Computed values

r²SCAN+rVV10 gives the etch step (*Ge)2GeBr2 + Br2(g) → (*Ge)GeBr3 + *GeBr (Br2 breaking the Ge-Ge back bond; once the site has reacted with 1 HBr) on H-Ge(100) surface (2×1, 1 H on each dimer atom) (simulation box with 1.28 nm² in-plane area) a shorter newly formed Ge-Br bond length in the product of 2.38 angstrom and a length of the longer of the two newly formed Ge-Br bonds in the product of 2.42 angstrom.